Computed values

## La3Pd2Sn4 [C2/m]
r²SCAN results
D(E) averaged from about 0.4 eV below to about 0.4 eV above EF: 0.531 states/eV per atom

## CuPd7Ag10 [Cm], middle pair
r2SCAN+SOC results
D(E) averaged from about 0.4 eV below to about 0.4 eV above EF: 0.330 states/eV per atom

## Co2Ni2GeSi3 [Pm], neutral Si vacancy (next to 4 Co, 2 Ge and 2 Ni), 32-atom cell
HSE06 results
D(E) averaged from about 0.4 eV below to about 0.4 eV above EF: 0.224 states/eV per atom

## SnWS2Te2 [P1]
rVV10 results
D(E) averaged from about 0.4 eV below to about 0.4 eV above EF: 0.406 states/eV per atom

## Ta3Cu [Pm-3n], neutral Cu vacancy, 32-atom cell
GGA-PBEsol results
D(E) averaged from about 0.4 eV below to about 0.4 eV above EF: 1.122 states/eV per atom

## AuPt9Nb2 [P4/mmm], neutral H interstitial defect (H_i), 24-atom supercell
GGA-PBEsol results
D(E) averaged from about 0.4 eV below to about 0.4 eV above EF: 0.463 states/eV per atom

## Pd3MnLa2Sb4 [C222]
r²SCAN results
remark: not the ground state
D(E) averaged from about 0.4 eV below to about 0.4 eV above EF: 0.382 states/eV per atom
degree of spin polarisation around EF: -6.67 %
maximum site-projected spin moment: 4.188 μB

## Mn4MoTi [F-43m], substitutional Cd on the Mn site (Cd_Mn), 1-in-16 replacement
r2SCAN+rVV10 results
D(E) averaged from about 0.4 eV below to about 0.4 eV above EF: 1.256 states/eV per atom

## ZrSc3 [P-6m2], substitutional Na on the Zr site (Na_Zr), 1-in-9 replacement
GGA-PBEsol results
D(E) averaged from about 0.4 eV below to about 0.4 eV above EF: 1.540 states/eV per atom

## WSTe [F-43m]
r2SCAN+D3(BJ)-ATM results
remark: doubtful: the cell's symmetry or starting geometry may have kept it from a lower structure
D(E) averaged from about 0.4 eV below to about 0.4 eV above EF: 0.629 states/eV per atom

## A15 AlNb3, substitutional Ag on the Nb site (Ag_Nb), 1-in-24 replacement
HSE06 results
D(E) averaged from about 0.4 eV below to about 0.4 eV above EF: 0.742 states/eV per atom

## PtSnS3Te [Cm], substitutional As on the Te site (As_Te) (site 1 of 2), 1-in-4 replacement
rVV10 results
D(E) averaged from about 0.4 eV below to about 0.4 eV above EF: 0.296 states/eV per atom

## Fe8CrGe3 [C2], two widely spaced dopants
GGA-PBEsol results
D(E) averaged from about 0.4 eV below to about 0.4 eV above EF: 0.972 states/eV per atom
degree of spin polarisation around EF: -8.18 %
net μ_spin per cell: 32.54 μB
maximum site-projected spin moment: 2.134 μB

## Mn2Cr3V3 [Pmmm], substitutional Sn on the Cr site (Sn_Cr) (next to 2 Cr and 6 V), 1-in-12 replacement
r²SCAN results
D(E) averaged from about 0.4 eV below to about 0.4 eV above EF: 0.552 states/eV per atom

## RuYP [P-62m], substitutional Au on the Ru site (Au_Ru), 1-in-9 replacement
r2SCAN+rVV10 results
D(E) averaged from about 0.4 eV below to about 0.4 eV above EF: 0.355 states/eV per atom

## Ir3Mg [I4/mmm], neutral H interstitial defect (H_i), 32-atom supercell
rMS-RPBEl results
D(E) averaged from about 0.4 eV below to about 0.4 eV above EF: 0.638 states/eV per atom

## YB2C [Pbam]
HSE12s results
D(E) averaged from about 0.4 eV below to about 0.4 eV above EF: 0.167 states/eV per atom

## La2Te5 [P21/m]
r2SCAN+D4 results
D(E) averaged from about 0.4 eV below to about 0.4 eV above EF: 0.214 states/eV per atom

## Ni3Pd3Ge2Si [P31m]
HSE06 results
D(E) averaged from about 0.4 eV below to about 0.4 eV above EF: 0.204 states/eV per atom

## MoCs2Br6 [Fm-3m]
LDA results
D(E) averaged from about 0.4 eV below to about 0.4 eV above EF: 0.433 states/eV per atom
degree of spin polarisation around EF: 96.67 %
maximum site-projected spin moment: 1.688 μB

## MoTa4SSe9 [Cm], substitutional Bi on the Se site (Bi_Se) (site 9 of 9), 1-in-27 replacement
optB88-vdW results
D(E) averaged from about 0.4 eV below to about 0.4 eV above EF: 0.662 states/eV per atom

## Cr3Si-type PtTi3, substitutional Cd on the Ti site (Cd_Ti), doped with 4.17% cadmium
r²SCAN results
D(E) averaged from about 0.4 eV below to about 0.4 eV above EF: 1.088 states/eV per atom

## Pt3CoSc2Si4 [P-4m2], substitutional Ga on the Si site (Ga_Si) (site 3 of 3), 1-in-16 replacement
r²SCAN results
D(E) averaged from about 0.4 eV below to about 0.4 eV above EF: 0.447 states/eV per atom

## Sn4Si3Ge5 [Cm], Ga substituting for Sn (site 2 of 4), 12.5% Ga
HSE06 results
D(E) averaged from about 0.4 eV below to about 0.4 eV above EF: 0.110 states/eV per atom